DFT results

Pm-3m SrTiO3(100) on F-43m CuBr(100), fit 2 by r²SCAN+rVV10 → work of separation 0.816 J/m², shortest distance across 1.86 Å, interface dipole -2.25 eV
Fm-3m NaCl(110) on P-4m2 Ga2AsP(112) [zincblende (110)], fit 3 by r²SCAN+rVV10 with HSE06 band edges → valence offset (film less substrate) -3.88 eV, conduction offset (film less substrate) 1.05 eV
orthorhombic Sr2Sn(001) with a face-centered cubic Pt(100) overlayer by r²SCAN+rVV10 (remark: this method failed a lab check: work of separation) → work of separation 3.13 J/m²
monolayer WSi2N4 stacked on monolayer Mo0.25W0.75S2 by r²SCAN+rVV10 with HSE06 band edges → electron barrier from the lower sheet into the upper 0.967 eV
cubic Ar(111) with an orthorhombic Zn2SnO4(101) [spinel (111)] overlayer, coincidence cell 2 by r²SCAN+rVV10 → work of separation 0.231 J/m², shortest distance across 2.93 Å, interface dipole 0.336 eV
thortveitite-type Y2Si2O7(110)–Zn(0001) interface by r²SCAN+rVV10 → spacing 2.41 Å
Pm-3m YAg(100) on Fd-3m CoAl2O4(100) by r²SCAN+rVV10 (remark: this method failed a lab check: work of separation) → work of separation 3.61 J/m²
film of hexagonal MoSe2(0001) on rhombohedral MgAl2Se4(0001) by r²SCAN+rVV10 with HSE06 band edges → valence offset (film less substrate) 0.0230 eV, conduction offset (film less substrate) -0.534 eV